Relaxed structures from a DFT study of Ge on Ga's site at the perfect basal screw dislocation in GaN (P63mc)

They can include metastable forms and reference structures, such as a clean host or a free molecule. Learned potentials proposed many of the starting structures, and made any amorphous part.

The defect in the dipole's cell (Ga287GeN288), relaxed in r2SCAN:
576
Lattice="16.6421 -15.5336 1.5917 16.5744 15.5336 -1.592 0 0 12.7345" pbc="T T T"
N 23.27 7.443 -0.688
Ga 10.365 8.063 -0.626
N 12.208 7.451 -0.476
Ga 21.433 8.092 -0.518
N 21.436 10.045 -0.497
Ga 12.206 10.642 -0.491
N 21.431 4.877 -0.409
Ga 12.221 5.496 -0.417
N 17.739 7.459 -0.409
Ga 15.9 8.089 -0.4
N 15.9 10.041 -0.403
Ga 17.742 10.679 -0.398
N 15.905 4.866 -0.315
Ga 17.742 5.508 -0.326
N 17.731 12.63 -0.323
Ga 15.898 13.269 -0.298
N 12.204 2.264 -0.185
Ga 21.402 2.929 -0.249
N 17.724 2.275 -0.138
Ga 15.892 2.915 -0.147
N 15.928 -0.318 0.135
Ga 17.756 0.329 0.111
N 21.446 -0.32 0.201
Ga 12.24 0.318 0.18
N 3.859 2.275 0.208
Ga 29.744 2.913 0.193
N 17.77 -2.903 0.324
Ga 15.929 -2.267 0.299
Ga 23.244 0.363 0.268
N 12.246 -2.918 0.389
Ga 21.454 -2.27 0.418
N 10.43 -0.323 0.376
N 26.012 2.215 0.358
Ga 10.413 -2.268 0.531
N 23.3 -2.894 0.629
Ga 7.609 2.902 0.561
N 7.612 4.855 0.612
Ga 26.052 5.492 0.628
N 10.404 -5.499 0.652
Ga 23.304 -4.853 0.658
N 27.013 -5.509 0.943
Ga 6.701 -4.848 0.936
Ga 24.203 8.087 0.882
N 6.69 -2.893 0.963
Ga 24.219 2.9 1.033
N 24.225 4.847 0.979
Ga 9.442 5.485 0.967
N 9.43 7.443 0.953
Ge 27.022 -2.273 1.07
N 20.501 7.462 1.088
Ga 13.136 8.083 1.124
N 13.134 10.042 1.105
Ga 20.506 10.68 1.112
N 28.793 -2.906 1.193
Ga 4.854 -2.27 1.174
N 27.04 -0.396 1.201
N 9.392 2.25 1.243
N 13.147 4.861 1.199
Ga 20.502 5.514 1.184
N 14.975 7.456 1.191
Ga 18.663 8.095 1.175
N 18.664 10.046 1.185
Ga 14.979 10.671 1.19
Ga 6.644 0.351 1.316
N 18.665 4.873 1.272
Ga 14.983 5.502 1.264
N 14.963 12.623 1.27
Ga 18.659 13.268 1.276
N 4.836 -0.319 1.39
Ga 28.864 0.316 1.412
N 20.469 2.274 1.383
Ga 13.135 2.911 1.398
Ga 18.645 2.922 1.431
N 32.534 -0.318 1.456
Ga 1.15 0.329 1.481
N 14.969 2.271 1.459
N 15 -13.265 1.724
N 18.686 -0.316 1.728
Ga 15 0.322 1.71
Ga 20.507 0.341 1.744
Ga 18.679 -12.612 1.752
N 13.176 -0.322 1.787
N 28.806 2.246 1.773
Ga 4.794 2.925 1.84
N 18.696 -10.661 1.912
Ga 15.015 -10.03 1.921
N 15.009 -2.909 1.906
Ga 18.691 -2.266 1.908
Ga 26.985 2.907 1.949
N 13.179 -10.678 1.987
Ga 20.533 -10.022 2
N 15.008 -8.081 1.993
Ga 18.693 -7.439 2.009
N 18.698 -5.489 1.999
Ga 15.008 -4.858 1.993
N 20.533 -2.903 2.012
Ga 13.17 -2.271 1.954
N 24.305 -0.312 2.026
Ga 9.444 0.319 1.959
N 6.589 2.243 2.025
N 20.533 -8.072 2.096
Ga 13.167 -7.447 2.06
N 13.171 -5.499 2.074
Ga 20.536 -4.856 2.073
N 9.465 -8.092 2.233
N 9.463 -2.906 2.165
Ga 24.224 -2.247 2.229
N 26.997 4.845 2.178
Ga 6.661 5.487 2.195
Ga 24.233 -7.455 2.303
N 24.244 -5.49 2.272
Ga 9.472 -4.856 2.257
N 7.634 -5.493 2.506
Ga 26.079 -4.887 2.519
Ga 7.64 -2.256 2.544
N 23.27 7.442 2.494
N 26.1 -2.897 2.561
N 10.388 4.853 2.598
Ga 23.273 5.489 2.581
Ga 10.364 8.077 2.559
N 12.206 7.454 2.708
Ga 21.433 8.092 2.665
N 21.436 10.044 2.687
Ga 12.212 10.662 2.699
N 3.92 -2.902 2.765
Ga 29.785 -2.263 2.842
N 7.686 -0.312 2.755
Ga 26.034 0.323 2.841
N 23.198 2.24 2.75
Ga 10.377 2.906 2.833
N 21.431 4.877 2.774
Ga 12.219 5.498 2.767
N 17.738 7.459 2.774
Ga 15.9 8.09 2.784
N 15.898 10.042 2.78
Ga 17.74 10.679 2.785
Ga 21.401 2.928 2.935
N 15.905 4.866 2.868
Ga 17.741 5.508 2.858
N 17.73 12.63 2.858
Ga 15.896 13.266 2.886
N 2.076 -0.316 3.047
N 29.782 -0.325 2.989
Ga 3.902 0.34 3.031
N 12.204 2.264 2.999
N 17.724 2.275 3.045
Ga 15.892 2.915 3.036
Ga 31.614 0.326 3.066
N 17.755 -13.259 3.321
Ga 15.927 -12.617 3.33
N 15.929 -0.318 3.319
Ga 17.756 0.328 3.295
N 21.448 -0.322 3.384
Ga 12.24 0.317 3.363
N 3.858 2.275 3.392
Ga 29.743 2.912 3.378
N 15.937 -10.669 3.499
Ga 17.773 -10.025 3.51
N 17.77 -2.903 3.507
Ga 15.93 -2.267 3.482
Ga 23.247 0.357 3.46
N 26.001 2.241 3.533
N 21.462 -10.656 3.593
Ga 12.253 -10.032 3.602
N 17.771 -8.075 3.594
Ga 15.93 -7.442 3.584
N 15.934 -5.493 3.586
Ga 17.771 -4.854 3.582
N 12.246 -2.918 3.572
Ga 21.463 -2.272 3.604
N 10.43 -0.324 3.56
N 12.24 -8.085 3.659
Ga 21.463 -7.444 3.703
N 21.471 -5.489 3.681
Ga 12.244 -4.864 3.671
Ga 10.413 -2.268 3.715
Ga 7.609 2.902 3.745
Ga 10.399 -7.449 3.811
N 10.404 -5.499 3.835
Ga 23.306 -4.854 3.846
N 23.313 -2.896 3.812
N 7.612 4.854 3.796
Ga 26.051 5.492 3.812
N 23.301 -8.089 3.873
N 27.01 -5.494 4.123
Ga 6.701 -4.847 4.12
N 6.689 -2.893 4.146
Ga 9.442 5.487 4.15
N 9.431 7.444 4.136
Ga 24.202 8.086 4.065
Ga 24.213 2.906 4.216
N 24.222 4.852 4.163
Ga 27.039 -2.26 4.269
N 20.501 7.462 4.272
Ga 13.136 8.083 4.309
N 13.137 10.034 4.293
Ga 20.506 10.68 4.295
N 28.856 -2.922 4.387
Ga 4.854 -2.27 4.357
N 27.042 -0.326 4.398
N 9.392 2.249 4.427
N 13.147 4.861 4.381
Ga 14.983 5.502 4.447
Ga 20.502 5.514 4.368
N 14.976 7.454 4.375
Ga 18.663 8.095 4.359
N 18.663 10.046 4.368
Ga 14.977 10.673 4.375
Ga 6.644 0.351 4.499
N 18.665 4.872 4.455
N 14.974 12.623 4.461
Ga 18.658 13.268 4.46
N 4.836 -0.319 4.574
N 32.534 -0.32 4.639
Ga 28.852 0.325 4.601
N 14.968 2.271 4.643
N 20.469 2.274 4.566
Ga 13.135 2.912 4.581
Ga 18.645 2.922 4.615
Ga 1.15 0.329 4.664
N 15 -13.264 4.906
Ga 18.679 -12.612 4.936
N 18.687 -0.317 4.912
Ga 15 0.322 4.893
Ga 20.508 0.34 4.928
N 13.176 -0.322 4.97
N 28.812 2.262 4.959
Ga 4.794 2.925 5.024
N 18.696 -10.661 5.096
Ga 15.015 -10.03 5.104
N 15.01 -2.909 5.09
Ga 13.17 -2.271 5.138
Ga 18.693 -2.266 5.091
Ga 9.444 0.319 5.143
Ga 26.985 2.91 5.13
N 13.179 -10.678 5.168
Ga 20.533 -10.022 5.184
N 15.008 -8.081 5.176
Ga 13.168 -7.446 5.244
Ga 18.693 -7.439 5.192
N 18.698 -5.488 5.183
Ga 15.009 -4.858 5.176
N 20.536 -2.903 5.195
N 24.301 -0.312 5.204
N 6.589 2.243 5.208
N 20.533 -8.072 5.28
N 13.172 -5.499 5.258
Ga 20.537 -4.856 5.257
N 9.463 -2.906 5.348
N 9.465 -8.092 5.416
Ga 9.472 -4.856 5.441
Ga 24.247 -2.252 5.423
N 26.996 4.85 5.362
Ga 6.662 5.487 5.378
Ga 24.234 -7.453 5.488
N 24.242 -5.495 5.456
N 7.634 -5.493 5.69
Ga 26.077 -4.864 5.708
Ga 7.64 -2.256 5.728
N 23.269 7.444 5.678
Ga 10.366 8.079 5.742
N 26.072 -2.91 5.791
N 10.388 4.852 5.781
Ga 23.271 5.492 5.765
Ga 21.432 8.093 5.849
N 3.92 -2.902 5.948
N 7.686 -0.312 5.939
N 23.197 2.243 5.933
Ga 12.219 5.497 5.95
N 12.207 7.45 5.892
N 21.435 10.045 5.87
Ga 12.211 10.664 5.88
Ga 29.784 -2.271 6.013
Ga 26.051 0.324 6.009
Ga 10.377 2.906 6.016
N 21.43 4.877 5.958
Ga 17.741 5.508 6.041
N 17.739 7.458 5.958
Ga 15.9 8.089 5.967
N 15.9 10.041 5.964
Ga 17.741 10.679 5.969
N 17.734 12.63 6.044
Ga 21.4 2.928 6.118
N 15.905 4.865 6.052
Ga 15.899 13.266 6.07
N 2.075 -0.316 6.23
N 29.784 -0.325 6.173
Ga 3.902 0.339 6.215
N 12.204 2.264 6.183
N 17.724 2.274 6.229
Ga 15.892 2.915 6.22
Ga 31.61 0.324 6.25
N 17.755 -13.26 6.505
Ga 15.926 -12.617 6.515
N 15.929 -0.318 6.502
Ga 12.24 0.317 6.547
Ga 17.756 0.328 6.478
N 21.447 -0.321 6.568
Ga 23.25 0.356 6.638
N 3.859 2.275 6.575
Ga 29.745 2.915 6.563
N 15.937 -10.669 6.682
Ga 17.773 -10.025 6.694
N 17.772 -2.903 6.691
Ga 15.93 -2.267 6.665
N 10.43 -0.324 6.744
N 26.002 2.245 6.718
N 21.462 -10.656 6.777
Ga 12.253 -10.033 6.785
N 12.24 -8.085 6.842
N 17.771 -8.075 6.777
Ga 15.93 -7.442 6.768
N 15.934 -5.492 6.77
Ga 17.772 -4.854 6.766
N 12.246 -2.918 6.756
Ga 21.462 -2.27 6.789
Ga 21.464 -7.444 6.887
N 21.47 -5.49 6.866
Ga 12.244 -4.864 6.855
Ga 10.413 -2.268 6.899
Ga 7.609 2.903 6.929
Ga 10.399 -7.449 6.994
N 10.405 -5.499 7.019
Ga 23.306 -4.851 7.026
N 23.302 -2.894 7.002
N 7.612 4.855 6.98
Ga 26.051 5.492 6.995
N 23.301 -8.09 7.058
Ga 24.202 8.087 7.249
N 27.012 -5.499 7.31
Ga 6.701 -4.848 7.304
N 6.689 -2.893 7.33
N 24.221 4.854 7.346
Ga 9.443 5.488 7.333
N 9.431 7.445 7.32
Ga 27.023 -2.269 7.436
Ga 24.216 2.907 7.395
Ga 4.853 -2.27 7.541
N 20.501 7.462 7.456
Ga 13.137 8.082 7.49
Ga 18.663 8.095 7.542
N 13.139 10.034 7.476
Ga 20.506 10.68 7.479
N 28.853 -2.921 7.572
N 27.04 -0.328 7.585
N 9.392 2.249 7.611
N 13.147 4.861 7.565
N 18.665 4.873 7.639
Ga 14.983 5.501 7.631
Ga 20.501 5.514 7.551
N 14.976 7.453 7.559
N 18.663 10.046 7.552
Ga 14.978 10.673 7.557
N 14.974 12.623 7.646
Ga 18.658 13.267 7.645
Ga 6.644 0.351 7.683
N 4.836 -0.319 7.758
N 32.535 -0.319 7.824
Ga 1.149 0.329 7.848
Ga 28.85 0.32 7.781
N 14.969 2.271 7.827
N 20.468 2.275 7.75
Ga 13.135 2.911 7.765
Ga 18.645 2.922 7.798
N 15.001 -13.264 8.091
Ga 18.679 -12.612 8.119
N 18.686 -0.316 8.096
Ga 15 0.322 8.077
Ga 20.507 0.341 8.109
N 28.813 2.261 8.144
N 13.176 -0.322 8.154
Ga 4.794 2.926 8.207
N 18.696 -10.661 8.279
Ga 15.015 -10.03 8.288
N 15.01 -2.909 8.273
Ga 13.17 -2.271 8.321
Ga 18.692 -2.266 8.275
Ga 9.444 0.319 8.326
Ga 26.986 2.909 8.312
N 13.18 -10.675 8.353
Ga 20.533 -10.022 8.367
N 15.008 -8.08 8.36
Ga 13.168 -7.446 8.427
Ga 18.693 -7.439 8.376
N 13.172 -5.499 8.441
N 18.698 -5.488 8.367
Ga 15.009 -4.858 8.36
Ga 20.537 -4.856 8.44
N 20.534 -2.902 8.381
N 24.299 -0.313 8.388
N 6.589 2.243 8.392
N 20.533 -8.072 8.464
N 9.463 -2.906 8.532
N 26.996 4.85 8.547
N 9.465 -8.091 8.6
N 24.243 -5.493 8.64
Ga 9.472 -4.856 8.624
Ga 24.247 -2.253 8.604
Ga 6.662 5.489 8.562
Ga 24.235 -7.451 8.67
N 7.634 -5.493 8.873
Ga 26.079 -4.862 8.889
Ga 7.64 -2.256 8.911
Ga 23.272 5.492 8.948
N 23.269 7.445 8.862
Ga 10.366 8.079 8.924
N 26.073 -2.908 8.996
N 10.389 4.852 8.964
Ga 21.433 8.093 9.033
N 3.92 -2.902 9.133
N 7.686 -0.312 9.123
N 23.197 2.244 9.115
N 21.43 4.878 9.142
Ga 12.22 5.498 9.133
N 12.207 7.452 9.076
N 17.739 7.459 9.142
Ga 15.9 8.089 9.15
N 15.899 10.041 9.149
N 21.435 10.045 9.054
Ga 12.214 10.664 9.059
Ga 29.784 -2.272 9.185
Ga 26.051 0.324 9.181
Ga 10.377 2.906 9.2
N 15.905 4.866 9.236
Ga 17.741 5.508 9.225
Ga 17.741 10.679 9.153
N 17.73 12.63 9.23
Ga 21.4 2.93 9.301
Ga 15.895 13.265 9.254
N 2.075 -0.316 9.415
N 29.784 -0.325 9.357
Ga 3.901 0.339 9.398
Ga 31.61 0.323 9.432
N 12.205 2.264 9.366
N 17.724 2.275 9.413
Ga 15.892 2.915 9.404
N 17.756 -13.26 9.689
Ga 15.927 -12.617 9.698
N 15.928 -0.318 9.686
Ga 12.24 0.317 9.73
Ga 17.756 0.329 9.661
Ga 29.746 2.915 9.743
Ga 15.929 -2.267 9.849
N 21.446 -0.32 9.752
Ga 23.246 0.36 9.813
N 3.859 2.275 9.759
N 15.937 -10.669 9.866
Ga 17.773 -10.025 9.877
Ga 17.771 -4.854 9.949
N 12.246 -2.918 9.939
N 17.769 -2.903 9.874
N 10.43 -0.324 9.927
N 26.002 2.243 9.904
N 21.462 -10.656 9.96
Ga 12.253 -10.032 9.969
N 12.24 -8.084 10.026
N 17.771 -8.075 9.961
Ga 15.93 -7.442 9.951
N 15.934 -5.492 9.954
N 21.472 -5.489 10.05
Ga 12.244 -4.865 10.039
Ga 21.462 -2.27 9.972
Ga 21.464 -7.443 10.07
Ga 10.413 -2.268 10.082
Ga 7.609 2.902 10.112
N 23.303 -8.087 10.242
Ga 10.399 -7.449 10.178
N 10.404 -5.499 10.203
Ga 23.308 -4.85 10.207
N 23.308 -2.893 10.19
N 7.612 4.855 10.163
Ga 26.052 5.491 10.179
Ga 24.203 8.086 10.433
N 27.014 -5.493 10.497
Ga 6.701 -4.848 10.487
N 6.69 -2.893 10.514
N 24.221 4.854 10.529
Ga 9.442 5.486 10.515
N 9.431 7.444 10.501
Ga 27.035 -2.26 10.606
Ga 24.217 2.907 10.576
N 20.501 7.462 10.64
Ga 4.854 -2.27 10.725
N 13.148 4.861 10.749
Ga 20.502 5.514 10.735
N 14.976 7.455 10.742
Ga 13.137 8.082 10.673
Ga 18.663 8.095 10.726
N 13.136 10.039 10.661
N 18.664 10.045 10.736
Ga 14.979 10.671 10.741
Ga 20.506 10.68 10.663
N 28.855 -2.92 10.753
N 27.04 -0.325 10.768
N 9.392 2.25 10.794
N 18.665 4.873 10.823
Ga 14.983 5.502 10.814
N 14.961 12.623 10.836
Ga 18.659 13.268 10.828
N 4.836 -0.319 10.941
Ga 6.644 0.351 10.866
N 20.47 2.275 10.934
Ga 13.135 2.911 10.948
N 32.534 -0.321 11.009
Ga 1.149 0.328 11.032
Ga 28.852 0.324 10.959
N 14.969 2.271 11.011
Ga 18.645 2.923 10.982
N 15.002 -13.265 11.275
Ga 18.679 -12.612 11.303
N 13.176 -0.322 11.337
N 18.686 -0.316 11.279
Ga 15 0.322 11.26
Ga 20.507 0.342 11.293
N 28.814 2.261 11.326
Ga 4.794 2.926 11.391
N 13.18 -10.675 11.537
N 18.696 -10.662 11.463
Ga 15.015 -10.029 11.471
N 15.008 -8.08 11.543
Ga 15.008 -4.858 11.544
N 15.009 -2.909 11.457
Ga 13.17 -2.271 11.505
Ga 18.69 -2.266 11.458
Ga 9.444 0.319 11.51
Ga 26.988 2.905 11.495
Ga 20.533 -10.022 11.55
N 20.533 -8.072 11.647
Ga 13.167 -7.447 11.611
Ga 18.693 -7.439 11.559
N 13.171 -5.499 11.625
N 18.698 -5.488 11.55
Ga 20.536 -4.856 11.623
N 20.531 -2.903 11.562
N 24.298 -0.315 11.575
N 6.589 2.243 11.576
N 9.463 -2.906 11.716
N 26.994 4.844 11.732
Ga 6.662 5.488 11.745
N 9.466 -8.092 11.785
N 24.25 -5.484 11.825
Ga 9.472 -4.856 11.808
Ga 24.234 -2.244 11.791
Ga 24.236 -7.45 11.853
N 7.634 -5.493 12.057
Ga 26.087 -4.879 12.078
Ga 7.64 -2.256 12.095
N 10.388 4.854 12.148
Ga 23.273 5.49 12.133
N 26.117 -2.89 12.223
N 3.92 -2.902 12.316
N 7.686 -0.312 12.306
Ga 26.04 0.326 12.348
N 23.201 2.244 12.3
Ga 29.783 -2.265 12.353
Ga 10.377 2.906 12.384
N 29.781 -0.326 12.541
N 2.076 -0.316 12.598
Ga 3.902 0.34 12.582
Ga 31.613 0.325 12.615
N 17.755 -13.26 12.873
Ga 15.926 -12.617 12.881
N 15.937 -10.669 13.05
N 21.462 -10.655 13.144
Ga 17.773 -10.025 13.061
N 17.77 -8.075 13.144
Ga 15.93 -7.442 13.135
N 15.934 -5.492 13.137
Ga 17.771 -4.854 13.133
Ga 12.252 -10.035 13.153
N 12.24 -8.086 13.211
N 21.471 -5.489 13.232
Ga 12.244 -4.864 13.222
Ga 21.463 -7.444 13.253
N 23.302 -8.086 13.423
Ga 10.399 -7.449 13.362
